Computed values

* antipolar orthorhombic Pbca HfO2 with a lanthanum cation fraction of 6.25% and a compensating oxygen-vacancy concentration of 1.56% of O sites, clamped to the polar phase's (111) plane at 0% biaxial strain, in its own lowest orientation, one quasi-random Hf30La2O63 cell: HSE06 on r²SCAN+rVV10 geometries (remark: not checked against measurements) highest filled level relative to the polar Pca21 film's (aligned at the anions) -0.04 eV, lowest empty level relative to the polar Pca21 film's (aligned at the anions) 0.10 eV
* CH3CHI on chd-precovered Ru(0001) (1.9 chd/nm²), 1.59 nm² cell, chd: 1,3-cyclohexadiene: RPBE//rev-vdW-DF2 (remark: the same calculation in rev-vdW-DF2 missed its lab check on clean surfaces; an adsorbed state may be short-lived; the clean surface's cell may differ in width) change in adsorption energy from the clean surface (positive if weaker) 0.28 eV
* aminated monoclinic HfO2(001) (bridging NH2: 3.8 nm⁻², bridging OH: 3.8 nm⁻²), O atom (bonded to H and C; donating an H bond to O) of intact adsorbed hexafluoroacetylacetone (enol), coverage 0.95 per nm²: HSE06 ΔSCF on r²SCAN+rVV10 geometries (remark: its lab check passed, but had no case like this; the surface is metastable, as it has a lower form; at best metastable, as a reacted form is lower; a bond of the surface opens) core-level O 1s binding energy (from the vacuum level of the adsorbate-free surface, calibrated to one measured line) 537.43 eV, core-level O 1s binding-energy shift (relative to the substrate's own line) 2.74 eV
* hexagonal palladium silicide (P-62m), Zn diffusing interstitially: PBEsol on r²SCAN geometries (remark: not checked against measurements; a lower path may be missing) migration barrier (within the (001) plane) 3.52 eV, upper bound on the migration barrier (in all three dimensions) 3.63 eV, solution energy at the highest saddle (against bulk Zn) 3.59 eV
* a-GaZnO (Ga:Zn = 5:1), O atom (bonded to 3 Ga; 3.93 Å from the defect) at interstitial H (charge -1; as a hydroxyl; nearest metals Ga at 2.4 Å, Ga at 2.6 Å, Zn at 2.6 Å, Ga at 2.7 Å and Zn at 2.9 Å): HSE06 on r²SCAN geometries (remark: such values missed their lab check; a learned potential made the glass; metals trap two of the electrons; includes a lasting rearrangement of the glass) quadrupole coupling C_Q of ¹⁷O 2.34 MHz
* antipolar orthorhombic Pbca ZrO2 with a magnesium cation fraction of 6.25% and a compensating oxygen-vacancy concentration of 3.12% of O sites, clamped to the polar phase's (111) plane at -2% biaxial strain, in its own lowest orientation, one quasi-random Zr30Mg2O62 cell: r2SCAN (remark: not checked against measurements) shortest edge of the pseudocubic cell 5.038 Å, middle edge of the pseudocubic cell 5.098 Å, longest edge of the pseudocubic cell 5.204 Å
* zincblende gallium arsenide, complex of As-site N and H at an interstitial site, net spin 1 μB at charge 0 and 0 μB at charge -1, in a metastable form at charge -1: HSE06 (remark: such energies were too low in their lab check) vertical photoionization energy (electron release from charge -1) 0.34 eV, vertical emission energy if radiative (hole capture at charge -1) 1.01 eV
* Q³ α-cristobalite SiO2(101) surface (4.9 SiOH nm⁻²), band of the antisymmetric C-H stretch of CH3 bonded to Si (6 modes per cell) at the reacting site before the step O-SiMe3* + BCl3 → O-BCl2* + SiMe3Cl (earlier: SiMe3(NMe2) binds at O-H and loses NMe2 as HNMe2), 1.6 nm² cell: PBEsol (remark: not checked against measurements) infrared intensity (per cell, field normal to the surface) 7.8 km/mol
* the Mo adatom on Si-terminated C11b MoSi2(001), ideal cut, lowest-energy termination: RPBE (remark: not checked against measurements; its lowest form is Mo on Si's site plus Si adatom; this ideal face wouldn't be stable in equilibrium; may not be converged with the cell's size) effective formation energy (against the bulk, stoichiometric crystal at 300 °C) 2.00 eV
* a Si vacancy near the interface of Si2N2O on Si(001), 9.0 Å into the Si from interface 2, at a site bonded to 4 Si: TASK (remark: one site in one model; shallow levels aren't counted; the defect moves or rebonds away from this site; a broken-symmetry spin state) stable charge with the Fermi level at the VBM of Si 0.00 e, stable charge with the Fermi level at the CBM of Si -2 e
* orthorhombic ZrO2 (Pca21, No. 29) with 12.5% of its cations replaced by Al, one (001) cation plane being filled before the adjacent one is started, and 3.12% of its O sites left vacant to balance the charge, stress-free, Zr28Al4O62 cell, uniform polarization reversal with oxygen crossing the cation planes, through Pbcm: r²SCAN+rVV10 (remark: not checked against measurements; the polar phase is strongly distorted) switching barrier 93.9 meV per formula unit, energy of the reversed state relative to the start, with the dopants left in place -0.1 meV per formula unit, spontaneous polarization (half the charge switched along c) 75.1 μC/cm²
* amorphous Ga2O3, O atom (bonded to 3 Ga; 2.38 Å from the defect) at interstitial H (charge +1; as a hydroxyl; nearest metals Ga at 2.3 Å, Ga at 2.4 Å, Ga at 2.4 Å, Ga at 2.5 Å and Ga at 2.9 Å): r2SCAN (remark: such values missed their lab check; a learned potential made the glass) quadrupole coupling C_Q of ¹⁷O 4.81 MHz, field-gradient asymmetry η 0.59
* saddle point for the gas-phase HfF4 + BBr3 → HfBrF3 + BBr2F ligand-exchange reaction, singlet path: ωB97X-D3(BJ) B-F distance (forming bond) 2.15 Å, B-F Mayer bond order (forming bond) 0.20
* Sb_6 on unpassivated Ge(100) p(2×2) (buckled-dimer reconstruction), unreacted with the surface: r²SCAN+rVV10 (remark: this method missed its lab check; may include a change of the surface itself) energy of the heaped or upright form less the flat-lying form 0.31 eV
* SiO2/strained-Si0.75Ge0.25(110) (in-plane lattice constant of Si), Si atom (bonded to 1 F at 1.62 Å and 3 Si at 2.34 to 2.37 Å; bonded to the added F; 1.0 Å into the Si0.75Ge0.25 from the interface) at a Si dangling bond (backed by three Si, a centre of the Pb family) with added F (charge 0; 0.3 Å into the Si0.75Ge0.25 from the interface) in a stack: HSE06 ΔSCF (remark: atoms' shifts narrowly missed their lab check; one small model of the interface; the frozen core made Si's shifts 12% too large in test molecules) core-level Si 2p binding-energy shift (relative to the mean line inside the Si0.75Ge0.25 without the defect) 0.99 eV
* F-terminated m-HfO2(-111) (18.3 F nm⁻²), reaction Hf* + 4 F* + 2 Hacnac(g) → Hf vacancy + HfF2(acnac)2(g) + 2 HF(g) (acnac = 4-iminopent-2-en-2-olate) at a top Hf atom (originally bonded to 6 F; already out on the surface, 6.3 Å from its lattice site), in a rebuilt form of the surface, 1.31 nm² cell: rev-vdW-DF2//r²SCAN+rVV10 (remark: r2SCAN+rVV10 missed its lab check on which materials etch; the surface has many rebuilt forms, and lower ones may exist; the surface is metastable, as it has a lower form) overall reaction energy per atom removed 1.96 eV
* amorphous InGaZnO4 quenched at 3 K/ps, Ga atom (with a share of the trapped electrons; neighbours O at 1.90, 1.98 and 1.98 Å; nearest metal Zn at 2.42 Å; 1.75 Å from the defect) at an O vacancy with one H 2.2 Å away (charge -1; as H on metal; the missing O was bonded to 1 In, 1 Ga and 2 Zn; the metals nearest to the vacant site are Ga at 1.7 Å, Zn at 1.8 Å, Zn at 2.3 Å, In at 2.4 Å and Zn at 2.9 Å): LAK ΔSCF on r²SCAN geometries (remark: not checked against measurements; a learned potential made the glass; metals trap two of the electrons, and in HSE06 such forms are almost never as stable as charge +1; without the cell's charged background, about 0.2 eV higher per unit of positive charge) core-level Ga 2p binding-energy shift (relative to its element's mean in the defect-free film) -0.33 eV
* SiMe3(NMe2) adsorbed on fluorinated wurtzite ZnO(0001), with 5.6 bridging F per nm², coverage 0.92 per nm², intact: RPBE-D3//r²SCAN+rVV10 (remark: not checked against measurements; the slab has an unscreened polarization field; a bond of the surface opens) adsorption energy (negative if bound) -1.53 eV
* substitutional W_Si at the coincidence-site interface of C54-structure TiSi2(001) with the (0001) surface of Ru, one solute atom per 0.79 nm², matched at 1:3 surface cells, rotated by 29.9°, Ru strained by 2% and 1.4%, with a the shortest axis and c the longest: r2SCAN (remark: not checked against measurements; an idealized interface, with no sites tried inside the Ru) segregation energy from a substitutional site in bulk TiSi2 (negative if bound) (most stable site) -0.68 eV
* amorphous In-Ga oxide (In:Ga = 1:1), O atom (bonded to 1 In and 2 Ga; 2.99 Å from the defect) at an O vacancy holding one H (charge -1; as H on metal; the missing O was bonded to 3 In and 1 Ga; nearest metals In at 1.6 Å, Ga at 1.7 Å, In at 2.4 Å, In at 2.4 Å and Ga at 3.6 Å): LAK on r²SCAN geometries (remark: such values missed their lab check; a learned potential made the glass; metals trap two of the electrons, and in HSE06 such forms are almost never as stable as charge +1) quadrupole coupling C_Q of ¹⁷O 5.83 MHz
* cubic indium phosphide (F-43m), complex of In-site B and H at an interstitial site, charge +1, C3v symmetry, local vibrational mode: the 10th highest of 10, 2-fold degenerate, in a phonon gap: r2SCAN (remark: its lab check passed, but had no case like this) isotope shift of the harmonic wavenumber (¹⁰B in place of ¹¹B at the defect's B) 1.0 cm-1
* amorphous Ga-Zn oxide (Ga:Zn = 1:1), O atom (bonded to 1 Ga and 3 Zn; 2.92 Å from the defect) at an O vacancy holding one H (charge -1; as H on metal; the missing O was bonded to 1 Ga and 3 Zn; nearest metals Ga at 1.8 Å, Zn at 2.6 Å, Zn at 2.6 Å, Zn at 2.7 Å and Ga at 2.8 Å): LAK on r²SCAN geometries (remark: such values missed their lab check; a learned potential made the glass; metals trap two of the electrons; includes a lasting rearrangement of the glass) quadrupole coupling C_Q of ¹⁷O 3.45 MHz
* reaction Cu(hfac)(cod)(g) + 3/2 Al(CH3)2Cl(g) + 7/3 H2(g) → CuAl(s) + 1/2 AlCl3(g) + cod(g) + 7/3 C2H2(g) + 2 CO(g) + 4/3 CH3(g) + 6 HF(g), cod: 1,5-cyclooctadiene, hfac: hexafluoroacetylacetonate: optB88-vdW//rev-vdW-DF2 (remark: this method missed its lab check, putting depositions too far uphill) electronic reaction energy 7.39 eV, reaction free energy with each gas at 1 bar (200 °C) 0.98 eV, reaction free energy with each gas at 1 bar (300 °C) -0.29 eV, reaction free energy with each gas at 1 bar (400 °C) -1.55 eV
* clean Pt(111), surface Pt atom (bonded to 9 Pt, and to O of the adsorbate; level with the adsorbate-free surface's top heavy atom; one of 3 alike) beside intact adsorbed O2, coverage 0.94 per nm²: r²SCAN+rVV10 shortest bond length Pt-Pt 2.69 Å, longest bond length Pt-Pt 3.03 Å, bond length Pt-O (to the adsorbate) 2.13 Å